Computed values

Within DFT (r2SCAN), the (210) surface of Pt4ZnGa4Si3 in P-43m is found to have a specific surface energy of 1.28 J m⁻². intermetallic YOsIr(011) surface in #38 was studied in DFT (r2SCAN), where its specific surface energy equals 2.22 J m⁻².